* Hg$_2$Mg$_4$S$_5$Se in P3m1: HSEsol computed energy band gap 1.2 eV
* Hf4Se7Te in P3m1, on the lattice of Pt4Se7Te: HSE06+D3(BJ) computed energy band gap 0.0 eV